Calculated properties

| Compound | Symmetry | Case | Functional | Result |
|---|---|---|---|---|
| cubic Nb3O4V | Pm-3n | (100) surface, slab: large | DFT-r2SCAN | adsorption energy of H by r2SCAN -0.54 eV |
| NpB6O12 | P1 | - | DFT-HSE06 | theoretical band gap 3.69 eV |